Calculated properties

r2SCAN gives a lead-for-aluminum substitution (PbAl) in wurtzite AlN a distance from the Pb atom to its nearest neighbour, N (charge +1) of 2.10 Å, a displacement of the Pb atom from the lattice site (charge +1) of 0.00 Å, a distance from the Pb atom to its nearest neighbour, N (charge -1) of 2.26 Å and a displacement of the Pb atom from the lattice site (charge -1) of 0.12 Å.